{"formula": "hydroxylated α-Al2O3(0001), with 15.3 bridging OH per nm²", "case": "ordered monolayer of the aminosilane C10H12F5NSi (O-H* + R-SiMe2(NMe2) → O-SiMe2R* + HNMe2, R = pentafluorophenyl), 2.04 molecules per nm², 2 per cell", "xc": "r2SCAN+rVV10 on rev-vdW-DF2 geometries", "remark": "this kind of calculation missed its lab check; such changes were mostly too negative", "surface-dipole contribution to the work function change on coating (vacuum-level step, no band bending) [eV]": 1.00}
{"formula": "unmodified tantalum (110)", "case": "ordered monolayer of the amine C6H7N (R-NH2 → RNH2*, R = phenyl), 5.21 molecules/nm², 2 per cell", "xc": "r2SCAN+rVV10 on rev-vdW-DF2 geometries", "remark": "this kind of calculation missed its lab check; such changes were mostly too negative; not every molecule is bonded to the surface", "work function shift ΔΦ on coating [eV]": -1.54}
{"formula": "adsorbate-free rutile-type TiO2(110)", "case": "ordered monolayer of the phosphonic acid C18H39O3P (R-PO(OH)2 → RPO3H* + H*, R = octadecyl, H* on a surface anion), 3.49 molecules/nm², 2 per cell", "xc": "rev-vdW-DF2", "remark": "this kind of calculation missed its lab check; sensitive to the slab's thickness; such changes were mostly too negative; protons moved, so the layer isn't quite the equation's product", "surface-dipole contribution to the work function change on coating (vacuum-level step, no band bending) [eV]": -1.40}
{"formula": "bare MgO(100)", "case": "ordered monolayer of the phosphonic acid C10H6F17O3P (R-PO(OH)2 → RPO3H* + H*, R = 1H,1H,2H,2H-perfluorodecyl, H* on a surface anion), 3.79 molecules per nm², 2 per cell", "xc": "r2SCAN+rVV10 on rev-vdW-DF2 geometries", "remark": "this kind of calculation missed its lab check; such changes were mostly too negative; protons moved, so the layer isn't quite the equation's product; the molecules pull a cation off the surface, and may etch it", "surface-dipole contribution to the work function change on coating (vacuum-level step, no band bending) [eV]": 1.69}
{"formula": "bare RuAl(110)", "case": "ordered monolayer of the alkyne C12H5F17 (R-C≡CH → RCC* + ½ H2, R = 1H,1H,2H,2H-perfluorodecyl), 3.19 molecules per nm², 2 per cell", "xc": "r2SCAN+rVV10 on rev-vdW-DF2 geometries", "remark": "this kind of calculation missed its lab check; r2SCAN+rVV10's magnetism here may be an artefact; such changes were mostly too negative", "work function shift ΔΦ on coating [eV]": 0.96}
{"formula": "bare GaN(10-10)", "case": "ordered monolayer of the carboxylic acid C9H18O2 (R-COOH → RCOO* + H*, R = octyl, H* on a surface anion), 4.06 molecules per nm², 2 per cell", "xc": "rev-vdW-DF2", "remark": "this kind of calculation missed its lab check; such changes were mostly too negative", "surface-dipole contribution to the work function change on coating (vacuum-level step, no band bending) [eV]": -0.88}
{"formula": "unmodified rhodium (111)", "case": "ordered monolayer of the carboxylic acid C7H6O2 (R-COOH → RCOO* + ½ H2, R = phenyl), 4.02 molecules/nm², 2 per cell", "xc": "optB88-vdW on rev-vdW-DF2 geometries", "remark": "this kind of calculation missed its lab check; such changes were mostly too negative; noisy by about 0.05 eV", "work function shift ΔΦ on coating [eV]": -1.62}
{"formula": "unmodified platinum (111)", "case": "ordered monolayer of the phosphonic acid C12H24F3O3P (R-PO(OH)2 → RPO3H* + ½ H2, R = 12,12,12-trifluorododecyl), 4.28 molecules/nm², 2 per cell", "xc": "BEEF-vdW on rev-vdW-DF2 geometries", "remark": "this kind of calculation missed its lab check; such changes were mostly too negative", "work function shift ΔΦ on coating [eV]": 0.00}
{"formula": "unmodified nickel (111)", "case": "ordered monolayer of the sulfonic acid C8H18O3S (R-SO3H → RSO3* + ½ H2, R = octyl), 3.85 molecules/nm², 1 per cell", "xc": "BEEF-vdW on rev-vdW-DF2 geometries", "remark": "this kind of calculation missed its lab check; such changes were mostly too negative", "work function shift ΔΦ on coating [eV]": -0.22}
{"formula": "adsorbate-free β-phase Ga2O3(010)", "case": "ordered monolayer of the amine C18H39N (R-NH2 → RNH2*, R = octadecyl), 1.46 molecules/nm², 1 per cell", "xc": "rev-vdW-DF2", "remark": "this kind of calculation missed its lab check; such changes were mostly too negative", "surface-dipole contribution to the work function change on coating (vacuum-level step, no band bending) [eV]": -1.02}
{"formula": "unmodified iridium (111)", "case": "ordered monolayer of the phosphonic acid C6H6F9O3P (R-PO(OH)2 → RPO3H* + ½ H2, R = 1H,1H,2H,2H-perfluorohexyl), 2.62 molecules/nm², 1 per cell", "xc": "r2SCAN+rVV10 on rev-vdW-DF2 geometries", "remark": "this kind of calculation missed its lab check; such changes were mostly too negative", "work function shift ΔΦ on coating [eV]": 0.11}
{"formula": "unmodified copper (111)", "case": "ordered monolayer of the alcohol C10H5F17O (R-OH → RO* + ½ H2, R = 1H,1H,2H,2H-perfluorodecyl), 3.64 molecules/nm², 2 per cell", "xc": "optB88-vdW on rev-vdW-DF2 geometries", "remark": "this kind of calculation missed its lab check; such changes were mostly too negative; noisy by about 0.05 eV", "work function shift ΔΦ on coating [eV]": 0.78}
{"formula": "unmodified aluminum (111)", "case": "ordered monolayer of the alkyne C20H38 (R-C≡CH → RCC* + ½ H2, R = octadecyl), 4.15 molecules/nm², 2 per cell", "xc": "r2SCAN+rVV10 on rev-vdW-DF2 geometries", "remark": "this kind of calculation missed its lab check; such changes were mostly too negative; a thicker slab binds a little more weakly", "work function shift ΔΦ on coating [eV]": -1.14}
{"formula": "unmodified cobalt (0001)", "case": "ordered monolayer of the phosphonic acid C11H26NO3P (R-PO(OH)2 → RPO3H* + ½ H2, R = 11-aminoundecyl), 3.17 molecules/nm², 1 per cell", "xc": "r2SCAN+rVV10 on rev-vdW-DF2 geometries", "remark": "this kind of calculation missed its lab check; such changes were mostly too negative", "work function shift ΔΦ on coating [eV]": -1.68}
{"formula": "hydroxylated wurtzite ZnO(0001), with 5.6 bridging OH per nm²", "case": "ordered monolayer of the silanetriol C12H28O3Si (O-H* + R-Si(OH)3 → O-Si(OH)2R* + H2O, R = dodecyl), 3.7 molecules per nm², 2 per cell", "xc": "rev-vdW-DF2", "remark": "this kind of calculation missed its lab check; the polar slab has an unscreened field; such changes were mostly too negative; the silanes aren't cross-linked; protons moved, so the layer isn't quite the equation's product; includes a rearrangement of the surface", "surface-dipole contribution to the work function change on coating (vacuum-level step, no band bending) [eV]": 1.69}
{"formula": "unmodified silver (111)", "case": "ordered monolayer of the carboxylic acid C12H25NO2 (R-COOH → RCOO* + ½ H2, R = 11-aminoundecyl), 3.97 molecules/nm², 2 per cell", "xc": "optB88-vdW on rev-vdW-DF2 geometries", "remark": "this kind of calculation missed its lab check; such changes were mostly too negative; noisy by about 0.05 eV", "work function shift ΔΦ on coating [eV]": -0.93}
{"formula": "unmodified ruthenium (0001)", "case": "ordered monolayer of the carboxylic acid C8H8O2 (R-COOH → RCOO* + ½ H2, R = benzyl), 4.54 molecules/nm², 2 per cell", "xc": "optB88-vdW on rev-vdW-DF2 geometries", "remark": "this kind of calculation missed its lab check; such changes were mostly too negative; noisy by about 0.05 eV", "work function shift ΔΦ on coating [eV]": -1.33}
{"formula": "unmodified gold (111)", "case": "ordered monolayer of the alkyne C6H10 (R-C≡CH → RCC* + ½ H2, R = butyl), 3.92 molecules/nm², 2 per cell", "xc": "optB88-vdW on rev-vdW-DF2 geometries", "remark": "this kind of calculation missed its lab check; such changes were mostly too negative; noisy by about 0.05 eV; without the herringbone reconstruction", "work function shift ΔΦ on coating [eV]": -2.04}
{"formula": "bare tetragonal SrTiO3(001), SrO-ended", "case": "ordered monolayer of C6H6O (R-OH → RO* + H*, R = phenyl, H* on a surface anion), 4.95 molecules/nm², 3 per cell", "xc": "optB88-vdW on rev-vdW-DF2 geometries", "remark": "this kind of calculation missed its lab check; such changes were mostly too negative", "surface-dipole contribution to the work function change on coating (vacuum-level step, no band bending) [eV]": 2.79}
{"formula": "bare NiAl(110)", "case": "ordered monolayer of the alcohol C12H26O (R-OH → RO* + ½ H2, R = dodecyl), 3.46 molecules per nm², 2 per cell", "xc": "BEEF-vdW on rev-vdW-DF2 geometries", "remark": "this kind of calculation missed its lab check; such changes were mostly too negative", "work function shift ΔΦ on coating [eV]": -1.73}
{"formula": "4H-SiC(0001), with one OH on each top Si atom", "case": "ordered monolayer of the silanetriol C11H26O3Si (O-H* + R-Si(OH)3 → O-Si(OH)2R* + H2O, R = undecyl), 4.07 molecules/nm², 1 per cell", "xc": "BEEF-vdW on rev-vdW-DF2 geometries", "remark": "this kind of calculation missed its lab check; on the hexagonally stacked one of this polytype's two terraces; such changes were mostly too negative; the silanes aren't cross-linked; the uncoated slab has two close forms, which differ in work function", "surface-dipole contribution to the work function change on coating (vacuum-level step, no band bending) [eV]": 0.73}
{"formula": "bare θ-TaN(0001), ending in Ta", "case": "ordered monolayer of the thiol C4H10S (R-SH → RS* + ½ H2, R = butyl), 4.48 molecules per nm², 1 per cell", "xc": "rev-vdW-DF2", "remark": "this kind of calculation missed its lab check; such changes were mostly too negative", "work function shift ΔΦ on coating [eV]": -1.97}
{"formula": "Si(111), with one OH on each top Si atom", "case": "ordered monolayer of the aminosilane C16H37NSi (O-H* + R-SiMe2(NMe2) → O-SiMe2R* + HNMe2, R = dodecyl), 2.23 molecules/nm², 2 per cell", "xc": "rev-vdW-DF2", "remark": "this kind of calculation missed its lab check; such changes were mostly too negative", "surface-dipole contribution to the work function change on coating (vacuum-level step, no band bending) [eV]": -0.20}
{"formula": "bare hexagonal La2O3(0001)", "case": "ordered monolayer of the thiol C10H5F17S (R-SH → RS* + H*, R = 1H,1H,2H,2H-perfluorodecyl, H* on a surface anion), 2.49 molecules per nm², 1 per cell", "xc": "r2SCAN+rVV10 on rev-vdW-DF2 geometries", "remark": "this kind of calculation missed its lab check; such changes were mostly too negative; includes a rearrangement of the surface", "surface-dipole contribution to the work function change on coating (vacuum-level step, no band bending) [eV]": 0.02}
{"formula": "diamond(111):H at full coverage (one H per topmost C atom)", "case": "ordered monolayer of the alkene C10H20 (C-H* + R-CH=CH2 → C-CH2CH2R*, R = octyl), 5.21 molecules/nm², 2 per cell", "xc": "r2SCAN+rVV10 on rev-vdW-DF2 geometries", "remark": "this kind of calculation missed its lab check; such changes were mostly too negative", "surface-dipole contribution to the work function change on coating (vacuum-level step, no band bending) [eV]": -0.38}
{"formula": "adsorbate-free rutile-type GeO2(110)", "case": "ordered monolayer of the thiol C6H6S (R-SH → RS* + H*, R = phenyl, H* on a surface anion), 3.74 molecules/nm², 2 per cell", "xc": "r2SCAN+rVV10 on rev-vdW-DF2 geometries", "remark": "this kind of calculation missed its lab check; sensitive to the slab's thickness; such changes were mostly too negative", "surface-dipole contribution to the work function change on coating (vacuum-level step, no band bending) [eV]": -1.90}
{"formula": "clean AlN(10-10) surface", "case": "ordered monolayer of the carboxylic acid C7H6O2 (R-COOH → RCOO* + H*, R = phenyl, H* on a surface anion), 3.24 molecules/nm², 1 per cell", "xc": "r2SCAN+rVV10 on rev-vdW-DF2 geometries", "remark": "this kind of calculation missed its lab check; such changes were mostly too negative", "surface-dipole contribution to the work function change on coating (vacuum-level step, no band bending) [eV]": -1.78}
{"formula": "bare rutile SnO2(110)", "case": "ordered monolayer of the phosphonic acid C11H25O3P (R-PO(OH)2 → RPO3H* + H*, R = undecyl, H* on a surface anion), 4.66 molecules per nm², 2 per cell", "xc": "optB88-vdW on rev-vdW-DF2 geometries", "remark": "this kind of calculation missed its lab check; sensitive to the slab's thickness; such changes were mostly too negative; not every molecule is bonded to the surface; a proton has passed between the heads, so the equation gives their average form", "surface-dipole contribution to the work function change on coating (vacuum-level step, no band bending) [eV]": -1.46}
{"formula": "bare WC(0001), ending in W", "case": "ordered monolayer of the phosphonic acid C18H39O3P (R-PO(OH)2 → RPO3H* + ½ H2, R = octadecyl), 3.42 molecules/nm², 1 per cell", "xc": "optB88-vdW on rev-vdW-DF2 geometries", "remark": "this kind of calculation missed its lab check; such changes were mostly too negative; noisy by about 0.05 eV", "work function shift ΔΦ on coating [eV]": -2.48}
{"formula": "unmodified molybdenum (110)", "case": "ordered monolayer of the alcohol C10H5F17O (R-OH → RO* + ½ H2, R = 1H,1H,2H,2H-perfluorodecyl), 2.38 molecules/nm², 1 per cell", "xc": "BEEF-vdW on rev-vdW-DF2 geometries", "remark": "this kind of calculation missed its lab check; such changes were mostly too negative", "work function shift ΔΦ on coating [eV]": -0.57}
{"formula": "clean ZrN(100) surface", "case": "ordered monolayer of the carboxylic acid C7H6O2 (R-COOH → RCOO* + ½ H2, R = phenyl), 3.82 molecules/nm², 2 per cell", "xc": "BEEF-vdW on rev-vdW-DF2 geometries", "remark": "this kind of calculation missed its lab check; such changes were mostly too negative", "work function shift ΔΦ on coating [eV]": 0.03}
{"formula": "bare TiN(100)", "case": "ordered monolayer of the phosphonic acid C12H24F3O3P (R-PO(OH)2 → RPO3H* + ½ H2, R = 12,12,12-trifluorododecyl), 3.2 molecules per nm², 2 per cell", "xc": "optB88-vdW on rev-vdW-DF2 geometries", "remark": "this kind of calculation missed its lab check; such changes were mostly too negative; noisy by about 0.05 eV", "work function shift ΔΦ on coating [eV]": 1.52}